Calculated properties

r²SCAN+rVV10 predicts that one Cl2 molecule in organosilicate glass (SiCOH) with one methyl group to each Si (modelled as Si22C22O33H66) (at one cell's bottleneck, centred 2.22 Å from the nearest atom of the undisturbed glass, closest contact Cl to H 2.73 Å, at the transition state) (remark: the glass is a bond-switching model; for the intact gas, which may also react with the glass; what the saddle joins is unconfirmed; the barrier is only a lower bound for its path; a lower path may be missing) has a highest harmonic vibrational wavenumber of the guest in the rigid glass of 550 cm-1, a 2nd highest harmonic normal-mode frequency of the gas species with the glass network fixed of 100 cm-1, a harmonic wavenumber ν̃ of the 3rd highest guest mode in a rigid glass matrix of 90 cm-1, a harmonic wavenumber ν̃ of the 4th highest guest mode in a rigid glass matrix of 70 cm-1 and a harmonic wavenumber ν̃ of the 5th highest guest mode in a rigid glass matrix of 60 cm-1.
r²SCAN+rVV10 gives one Xe atom in non-crystalline SiO2 of normal mass density from a bond-switching simulation (at one cell's bottleneck, in a ring of 10 Si and 10 O atoms, centred 2.56 Å from the nearest atom of the undisturbed glass, closest contact Xe to O 2.92 Å, at the transition state) (remark: the glass is a bond-switching model) a highest harmonic vibrational wavenumber of the guest in the rigid glass of 140 cm-1 and a 2nd highest harmonic normal-mode frequency of the gas species with the glass network fixed of 90 cm-1.
r²SCAN+rVV10 gives one H2O molecule in LaAlO3 in the amorphous state (at one cell's lowest site, centred 2.28 Å from the nearest atom of the undisturbed glass, closest contact H to O 1.51 Å, at rest) (remark: a learned potential made the glass; for the intact gas, which may also react with the glass; a structure isn't fully relaxed) a highest harmonic vibrational wavenumber of the guest in the rigid glass of 2710 cm-1, a 2nd highest harmonic normal-mode frequency of the gas species with the glass network fixed of 2600 cm-1, a harmonic wavenumber ν̃ of the 3rd highest guest mode in a rigid glass matrix of 1580 cm-1, a harmonic wavenumber ν̃ of the 4th highest guest mode in a rigid glass matrix of 1080 cm-1, a harmonic wavenumber ν̃ of the 5th highest guest mode in a rigid glass matrix of 1010 cm-1 and a harmonic wavenumber ν̃ of the 6th highest guest mode in a rigid glass matrix of 910 cm-1.
r²SCAN+rVV10 gives one H2O molecule in amorphous ZrSiO4 (at one cell's lowest site, centred 2.35 Å from the nearest atom of the undisturbed glass, closest contact H to O 1.55 Å, at rest) (remark: a learned potential made the glass; for the intact gas, which may also react with the glass) a highest harmonic vibrational wavenumber of the guest in the rigid glass of 3400 cm-1, a 2nd highest harmonic normal-mode frequency of the gas species with the glass network fixed of 3030 cm-1, a harmonic wavenumber ν̃ of the 3rd highest guest mode in a rigid glass matrix of 1550 cm-1, a harmonic wavenumber ν̃ of the 4th highest guest mode in a rigid glass matrix of 920 cm-1, a harmonic wavenumber ν̃ of the 5th highest guest mode in a rigid glass matrix of 750 cm-1 and a harmonic wavenumber ν̃ of the 6th highest guest mode in a rigid glass matrix of 670 cm-1.
r²SCAN+rVV10 predicts that one NH3 molecule in amorphous SiOₓ with x = 1.5 (modelled as Si44O66) (at one cell's bottleneck, centred 2.77 Å from the nearest atom of the undisturbed glass, closest contact H to O 2.32 Å, at the transition state) (remark: the glass is a bond-switching model; for the intact gas, which may also react with the glass; the gas only turns or shifts at the saddle; one of the path's saddles is unconfirmed, so the barrier may be too low) has a highest harmonic vibrational wavenumber of the guest in the rigid glass of 3620 cm-1, a 2nd highest harmonic normal-mode frequency of the gas species with the glass network fixed of 3610 cm-1, a harmonic wavenumber ν̃ of the 3rd highest guest mode in a rigid glass matrix of 3470 cm-1, a harmonic wavenumber ν̃ of the 4th highest guest mode in a rigid glass matrix of 1640 cm-1, a harmonic wavenumber ν̃ of the 5th highest guest mode in a rigid glass matrix of 1600 cm-1 and a harmonic wavenumber ν̃ of the 6th highest guest mode in a rigid glass matrix of 970 cm-1.